Simulation summary

1. SrHfO3 (Ima2): DFT (PBEsol) volume per atom 15 Å³ per atom
2. tetragonal PtCu3(100) surface (I4/mmm, #139), 7.4 Å film: MVS density of states within about 0.2 eV of the Fermi energy 0.329 states/eV per atom
3. monoclinic Hf2Ta6SiGe3 (C2, #5): DFT (PBEsol) volume per atom 17 Å³ per atom
4. orthorhombic AgHgSCl (Pmma, #51): DFT (PBEsol) volume per atom 25 Å³ per atom
5. hexagonal Au2InSn3 (P-6m2, #187): mBEEF density of states within about 0.4 eV of the Fermi energy 0.433 states/eV per atom
6. monoclinic Cd5SeS2Te2 (Cm, #8): LMBJ reciprocal of the direction-averaged inverse hole effective mass 0.538 mₑ
7. Hf4SeS3Te4 (Cm): PET-MAD-S 1.6 (machine-learned potential) (remark: doubtful: it includes the strain energy of another functional's geometry) mixing energy relative to HfSTe and HfSeTe in the P2/m structure 1.297 meV per atom
8. δ-Pd2Al3 (P-3m1, #164), vanadium substituting for Pd, 1 in 18: DFT (PBEsol) substitutional energy 3.0 eV
9. Hf2TaIr (P4/mmm), neutral Ta-on-Ir antisite, 32-atom cell, from the pure elements: DFT (PBEsol) formation energy 2.5 eV
10. In3NAsSb (Cm): HSE06 hybrid DFT density of states within about 0.4 eV of the Fermi energy 0.071 states/eV per atom
11. CaMgS2, (001)-oriented film, about 8 Å thick (on the ordered crystal's own axes), with Mn for the outermost Mg: HISS largest local magnetic moment (spin contribution) 4.507 μB
12. tetragonal BaNi2SnSb (P4/nmm, #129), neutral Ba vacancy, 30-atom cell: r2SCAN meta-GGA density of states within about 0.4 eV of the Fermi energy 0.685 states/eV per atom